Computed values

[r²SCAN] monoclinic hafnia in P2_1/c, defect pair of interstitial H and the O self-interstitial, spin magnetic moments of 1 and 0 μB in charge states +2 and +1, respectively, metastable in charge state +1 (remark: the pair isn't bound at some charges; one vibration describes it poorly; one charge is only metastable; such values missed their lab check): effective phonon energy (charge +2, along the +2/+1 configuration coordinate) = 24 meV, Huang Rhys factor (charge +1, from the geometry of charge +2) = 44, effective phonon energy (charge +1, along the +2/+1 configuration coordinate) = 30 meV, emission width at 0 K (electron capture at charge +2) = 0.38 eV
[HSE] ordered Hf0.5Zr0.5O2 in Pc, La substituting for Zr, total magnetization (μB): 3 for q = +2, 2 for q = +1 (remark: the same atoms are lower as another defect; the spin is unsure; such values missed their lab check): effective phonon energy (charge +2, along the +2/+1 configuration coordinate) = 28 meV, relaxation energy (charge +1, from the geometry of charge +2) = 1.39 eV, Huang Rhys factor (charge +1, from the geometry of charge +2) = 39, effective phonon energy (charge +1, along the +2/+1 configuration coordinate) = 31 meV